First-principles data

BaIrPb in P4/nmm, tetragonal | PBEsol | formation energy per atom: -0.18 eV/atom
Au3Li7 in C2/m, on the lattice of Au3Ag7 | r2SCAN | mean nearest-neighbour distance: 2.781 Å | average Li-site bond length (12 nearest neighbors): 2.914 Å
Rh5GaAs in P4/mmm, tetragonal | r2SCAN | density: 10.71 g/cm³ | mean nearest-neighbour distance: 2.518 Å | lattice constant a: 4.009 Å | unit-cell parameter c: 6.361 Å | avg. 1NN shell distance (Rh site): 2.698 Å
Hf2Ir3CuSi4 in P-4m2, tetragonal | PBEsol | formation energy per atom: -0.76 eV/atom
Cu3Al2GaSe6 in C2, monoclinic | GAM | theoretical minimum direct band gap: 0.822 eV
YAlO3 in Pnma, +0.5% biaxial strain in the (001) plane | HSE06 | theoretical VBM–CBM gap: 7.48 eV
SrPt4Sn in F-43m, cubic | PBEsol (remark: doubtful) | transverse wave speed c_T in a polycrystalline solid: 1.296 km/s | Debye temperature (elastic): 165.4 K
LiLuRhSb in F-43m, cubic | PBEsol | c44: 77.19 GPa | polycrystalline Poisson's ratio ν (Hill average): 0.279 | longitudinal acoustic velocity (polycrystalline average): 4.385 km/s | transverse wave speed c_T in a polycrystalline solid: 2.429 km/s | Debye temperature (elastic): 313.2 K
Ti2TaV3C4 in P-3m1, trigonal | r2SCAN | average volume per atom: 11.6 Å3/atom
Hg2Be2SeTe3 in P3m1, trigonal | HSE06 | theoretical VBM–CBM gap: 0.46 eV
Mn2CoGe in P4/mmm | MACE-MPA-0 (machine-learned potential) | bulk modulus K: 129 GPa
In3Al2BP6 in P3m1, trigonal | HSE06 | theoretical VBM–CBM gap: 0.59 eV
LiZr3C2 in P63/mmc, hexagonal | r2SCAN | electronic density of states near the Fermi level (within about 0.4 eV): 0.544 states/eV per atom
Li2Ti3VO8 in P4332 | r2SCAN (remark: not the ground state) | G_H: 73.02 GPa | E_Hill: 185.0 GPa | c11: 204.4 GPa | c12: 96.03 GPa | c44: 89.15 GPa | maximum local spin moment: 1.924 Bohr magnetons
Nb4Mo3Ir2 in P-3m1, trigonal | vdW-DF-cx | electronic density of states near the Fermi level (within about 0.2 eV): 0.915 states/eV per atom
TaRu2Ni3Al4 in P4mm, tetragonal | PBEsol | electronic density of states near the Fermi level (within about 0.2 eV): 0.546 states/eV per atom
Hf3TiCr2Si4 in Amm2, orthorhombic, [100] axis strained uniaxially by +1% | PET-MAD-S 1.6 (machine-learned potential) | average volume per atom: 15.6 Å3/atom
ThCr2Si2-type ScCo2Si2 | PBEsol+SOC | electronic density of states near the Fermi level (within about 0.4 eV): 0.554 states/eV per atom
BaCuSb in P63/mmc, hexagonal | r2SCAN | density: 6.103 g/cm³ | mean nearest-neighbour distance: 2.962 Å | lattice constant a: 4.598 Å | unit-cell parameter c: 9.588 Å | average Ba-site bond length (12 nearest neighbors): 3.577 Å; vs measured: a = 4.614, c = 9.412 Å (BeZrSi type)
Co3PdPt2 in Amm2, orthorhombic | PBEsol+DMFT | theoretical VBM–CBM gap: 0.00 eV
MgPt6Ga in P4/mmm, tetragonal | HSE06 | average volume per atom: 14.9 Å3/atom
ScRhInAl4 in P4/mmm | r2SCAN | formation energy per atom: -0.64 eV/atom
MgAg2SnSe4 in I-42m, tetragonal | SCAN | direction-averaged hole mass m_h (harmonic mean): 0.191 m₀
Pb4GeS2Se3 in R-3m, rhombohedral | r2SCAN | c33: 86.04 GPa | c44: 48.68 GPa | polycrystalline Poisson's ratio ν (Hill average): 0.252 | longitudinal acoustic velocity (polycrystalline average): 3.663 km/s | transverse wave speed c_T in a polycrystalline solid: 2.108 km/s | Debye temperature (elastic): 232.8 K
Ag2CdGeSe3Te in Cm, monoclinic, [100] axis strained uniaxially by +1% | MACE-MPA-0+D3(BJ) (machine-learned potential) | average volume per atom: 27.5 Å3/atom
HgPb3Se2Te2 in R3m, rhombohedral | PET-MAD-S 1.6 (machine-learned potential) | average volume per atom: 30.8 Å3/atom
PdZrF6 in R-3, rhombohedral, under 3 GPa | PBEsol | reflectivity R(λ = 589 nm): 4.746 % | refractive index at a wavelength of 589 nm: 1.557 | extinction coefficient at 589 nm: 0.009 | refractive index at a wavelength of 193 nm: 1.544 | extinction coefficient at 193 nm: 0.171
TaRh2Co in Ama2, orthorhombic, with the lattice vectors of WRh2Co | PBEsol | electronic density of states near the Fermi level (within about 0.2 eV): 0.739 states/eV per atom
IrTe6Br3 in R-3c, rhombohedral | GLLB-SC | electron effective mass: 0.39 m₀
CrSi2 in P4/mmm, tetragonal | HSEsol (remark: not the ground state) | net magnetic moment μ: 0.63 μB/atom
Zn2Si2SbPAs2 in C2 | r2SCAN | average Zn-site bond length (4 nearest neighbors): 2.476 Å
SnPt2S2Se4 in P3m1, trigonal, [0001] axis strained uniaxially by -0.75% | r2SCAN+D3(BJ) | average volume per atom: 21.7 Å3/atom